Simulation summary

| compound | symmetry | method | energy to give off solid La [eV per La atom] |
|---|---|---|---|
| La2IrPt | P-3m1 | r2SCAN | 0.92 |